Computed values

HSE06 predicts that silicon replacing indium paired with oxygen replacing phosphorus in InP (indium phosphide) (remark: shallow levels aren't counted) has a most positive stable charge state of 2 e and a most negative stable charge state of 0 e.